{"compound": "YPdAs", "system": "(100) slab, about 14 Å thick (on the ordered crystal's own axes)", "method": "HSE", "calculated bandgap energy [eV]": 0.00}
{"compound": "Ru3RhAl4", "space_group": "P4/mmm, tetragonal", "system": "(110) slab, 10.5 Å film", "method": "SOGGA", "work function Φ [eV]": 4.78}
{"compound": "Ba3Mg2As4", "space_group": "C2/m, monoclinic", "system": "(010) slab, 9.1 Å film", "method": "r²SCAN", "IP [eV]": 2.91}
{"compound": "VRu2Si", "space_group": "P4/mmm", "method": "r²SCAN", "remark": "doubtful", "DOS near EF (about ±0.4 eV) [states/eV per atom]": 0.627, "DOS spin polarization near EF [%]": 83.05}